With DFT-HSE06, we obtain for an antimony atom occupying an aluminum lattice site in ordered In0.5Al0.5P (P-4m2, #115) a distance from the Sb atom to its nearest neighbour, P (charge +2) of 2.50 Å, a displacement of the Sb atom from the lattice site (charge +2) of 0.00 Å, a distance from the Sb atom to its nearest neighbour, P (charge +1) of 2.58 Å, a displacement of the Sb atom from the lattice site (charge +1) of 0.05 Å, a distance from the Sb atom to its nearest neighbour, P (charge 0) of 2.60 Å and a displacement of the Sb atom from the lattice site (charge 0) of 0.24 Å.